In₂SbI, Se(I) center in a sheet, doped with 25% selenium / PBE (remark: doubtful: the moment doesn't fit the electron count, so bands are partly filled on this k-mesh) / theoretical widest gap near the Fermi level 0.383 eV / theoretical gap between filled and empty levels 0.000 eV
Ge₃Si [P3m1] / GFN1-xTB (tight binding) / theoretical widest gap near the Fermi level 0.242 eV / theoretical gap between filled and empty levels 0.242 eV
Pd [Fm-3m], (111) surface, 9.0 Å film / PBE / surface energy 1.38 J/m2; vs observed: Pd (fcc, Fm-3m): mean surface energy 2.1 J/m²
CoCu [R3̄m], v(Cu)⁰ center, 32-atom host supercell / PBEsol / density of states within about 0.4 eV of the Fermi level 1.010 states/eV per atom / spin polarisation near the Fermi level -64.74 % / net spin moment of the cell 25.11 μB / largest spin moment on one atom 1.608 μB
Lu4IrCuZn2 [R-3m] / r2SCAN / lattice constant a 4.807 Å / lattice constant c 23.55 Å / density 11.48 g/cm³ / mean distance to the nearest neighbour 2.919 Å / shortest distance between two atoms 2.901 Å
C40 tantalum disilicide / PBEsol / lattice constant a 4.765 Å / lattice constant c 6.555 Å; vs observed: a = 4.773, c = 6.552 Å (CrSi2 type)
MgMnS₂ [Pm], Cuᵢ⁰ center, 32-atom host supercell / PBE / largest shift of a host atom 1.139 Å
In2GaAlO6 [R-3], (11-20) surface, 7.9 Å film / PBEsol / electron affinity 5.15 eV
TaVO₅ [P2₁/m], nanosheet, 1 monolayer / HSE06 / ionization energy 9.71 eV
TiTaRu2 [Fm-3m] / PBEsol / volume 14.8 Å³/atom
BaPbSr₂Sn₄O₁₂ [P4/mmm] / MS2 / theoretical band gap 1.69 eV
Sc₂Al₃InN₆ [Cm] / PBE / volume 10.4 Å³/atom
(010) PbGeO₄ surface [Cmmm], 13.7 Å thick / r2SCAN (remark: doubtful: it includes the strain energy of another functional's geometry) / surface energy 0.96 J/m2
(110) rock-salt yttrium bismuthide surface [Fm3̄m], 13.2 Å thick / LDA (remark: doubtful: it includes the strain energy of another functional's geometry) / surface energy 1.14 J/m2
hafnium germanate (HfGeO₄) [Cmmm], (010)-oriented surface, 13.4 Å thick / HSE06@PBE / theoretical smallest direct gap 3.034 eV
boron nitride (BN) [P6̄m2], nanosheet, number of layers: 3 / rev-vdW-DF2 / mean electron effective mass 0.52 m_e